crystal, space group, theory, result
Mg3MoN4, #13, HSE06, "computed smallest direct band-gap energy E_g,dir 2.13 eV"
V3Co2Pd2Cu, #123, PBEsol, net spin moment 0.00 μ_B/atom
V3BN4, #186, r2SCAN, density ρ 5.72 g/cm^3; energy relative to competing phases 262 meV per atom; atomisation energy per atom 6.02 eV atom⁻¹; density of states at the Fermi level 0.22 per eV per atom
BiOF, #82, r2SCAN, G 14 GPa; E-modulus 37 GPa